First-principles data

calcium pyrotantalate (Ca2Ta2O7) [C2/m, #12], Nb_Ta, 1 out of 6
functional: r²SCANh
theoretical largest spacing between adjacent energy levels near the Fermi level: 5.734 eV
theoretical energy gap between occupied and unoccupied states: 5.734 eV

Mo1 Si1 Zr1 [Pnma, #62], (0 1 0) surface, d_slab = 3.5 Å
functional: mBEEF
workfunction: 3.81 eV

Cd1 Te2 Zn1 [R3m, #160], In_Zn, 1 out of 7
functional: OFR2
remark: doubtful
total spin magnetic moment of the cell: 0.250 μB
max. atomic spin moment m_s: 0.059 μB

beta-rubidium silanide, neutral V_H (site 1 of 2), 30-atom simulation cell, with respect to the elemental phases
functional: r²SCAN
defect formation energy: 1.13 eV

Mg1 S2 Zn1 [P-4m2, #115], Sb_Zn, 1 out of 8
functional: r²SCAN
lattice parameter a: 4.007 angstrom
c-axis length: 5.423 angstrom
average of the 4 shortest interatomic distances from the doping site: 2.722 angstrom
ΔV/V (per-atom volumes): 3.203 %

Cu1 Pd3 Pt2 [P4/mmm, #123], neutral N_i, 54-atom simulation cell
functional: GGA-PBEsol
electronic DOS in a window of about ±0.4 eV centered on the Fermi energy: 1.218 states/eV per atom

HgMgSe2 [I-42d]
functional: PET-OMat-S (machine-learned potential)
bulk modulus B_0: 43 GPa

Ni2 Si2 Ti1 W1 [P2_1/m, #11], (1 0 0) surface, d_slab = 12.1 Å
functional: GGA-PBEsol
workfunction: 3.00 eV

Al2 Cu2 Ir1 Pt1 Ti2 [P-4m2, #115], Pb_Al, 1 out of 8
functional: r²SCAN
electronic DOS in a window of about ±0.4 eV centered on the Fermi energy: 0.462 states/eV per atom

F3 H1 Na4 [Pm-3m, #221], Li_Na (next to 4 F and 2 H), 1 out of 16
functional: r²SCAN
substitution energy: -0.10 eV

Ti8GaC4 [C2/m]
functional: HSEsol+SOC
electronic DOS in a window of about ±0.4 eV centered on the Fermi energy: 0.402 states/eV per atom

Fr2WOCl5 [I4mm]
functional: r²SCAN+rVV10
E_form: -1.88 eV per atom

Bi1 Sb1 Se1 Te2, two-dimensional crystal
functional: HSEsol
VBM depth below vacuum: 5.59 eV

Ba2 Ga1 Sn6 [Fm-3m, #225], (1 1 0) surface, d_slab = 14.4 Å
functional: HSEsol
remark: doubtful: it includes the strain energy of another functional's geometry
surface energy γ: 0.40 J/m²

As3 Ba1 Mn3 [P6_3/m, #176], (0001) surface, d_slab = 10.2 Å
functional: PBEsol+DMFT
largest paramagnetic-state d-shell local moment at long times: 1.151 μB
largest unscreened (instantaneous) d-shell local moment: 2.276 μB
quasiparticle mass enhancement factor m*/m_b: 2.246

Cl1 Sb1 Te1 [P3m1, #156]
functional: HSE06+D3(BJ)
theoretical direct gap E_g,dir: 1.497 eV
m_h* (harmonic average over directions): 0.902 mₑ

Mo4 Nb5 Ru1 [P4/mmm, #123]
functional: r²SCAN
E_form: -0.19 eV per atom

Al3 B2 Ru4 [P4/mmm, #123]
functional: r²SCAN
electronic DOS in a window of about ±0.4 eV centered on the Fermi energy: 0.256 states/eV per atom

Fe2 Pd1 Pt1 Si2 [P4mm, #99], Zn_Fe, 1 out of 8
functional: r²SCAN
substitution energy: 0.72 eV

B2 Co1 Fe2 Pt1 [Fmm2, #42], (1 1 0) surface, d_slab = 5.5 Å
functional: GGA-PBEsol
workfunction: 4.78 eV

Heusler ScPd2Al, (1 1 0) surface, d_slab = 8.9 Å
functional: r²SCAN
remark: doubtful
electronic DOS in a window of about ±0.2 eV centered on the Fermi energy: 0.528 states/eV per atom

Ag1 Sr8 [I4/mmm, #139], (1 0 0) surface, d_slab = 20.5 Å
functional: r²SCAN+SOC
remark: doubtful: it includes the strain energy of another functional's geometry
surface energy γ: 0.34 J/m²

Co2 Pt1 Rh1 V2 [Pm, #6]
functional: optPBE-vdW
cell volume per atom: 12.8 Å³ per atom

Pt4 S3 Se4 Te1 [P1, #1], As_S (site 2 of 3), 1 out of 6
functional: r²SCAN+D3(BJ)
substitution energy: 0.26 eV

Rh2In2Sn, (10-10) film, about 8 Å thick (on the ordered crystal's own axes), with Al for the outermost In
functional: GGA-PBEsol
remark: doubtful
electronic DOS in a window of about ±0.2 eV centered on the Fermi energy: 0.504 states/eV per atom

Au1 Cu2 Ge1 Te4 [I-42m, #121], neutral V_Cu, 32-atom simulation cell
functional: r²SCAN
average outward displacement of the defect's nearest neighbors: -0.114 angstrom
maximum atomic displacement in the host lattice: 0.126 angstrom

Si2 Y3 [P4/mbm, #127], neutral He_i, 30-atom simulation cell
functional: mBEEF
electronic DOS in a window of about ±0.4 eV centered on the Fermi energy: 0.724 states/eV per atom

Al3 As3 In1 P1 [P3m1, #156], neutral V_Al (site 1 of 3), 32-atom simulation cell, with respect to the elemental phases
functional: GGA-PBEsol
defect formation energy: 4.19 eV

Co1 Ge2 Hf2 [P4/mbm, #127], (1 0 0) surface, d_slab = 9.3 Å
functional: HSE
remark: doubtful: it includes the strain energy of another functional's geometry
surface energy γ: 1.80 J/m²

As1 Cu3 S4 [P-43m, #215], Pd_As, 1 out of 4
functional: r²SCAN+rVV10+SOC
electronic DOS in a window of about ±0.4 eV centered on the Fermi energy: 0.434 states/eV per atom

Ag1 Cl6 Cr1 Tl2 [C2/m, #12], (0 1 0) surface, d_slab = 10.3 Å
functional: GGA-PBEsol
theoretical electronic band gap: 1.10 eV

CdHg3Zn3Te7 [R3m], neutral Hg-on-Zn antisite (site 3 of 3), 42-atom cell, from the pure elements
functional: GGA-PBEsol
remark: doubtful: it includes the strain energy of another functional's geometry
defect formation energy: 0.42 eV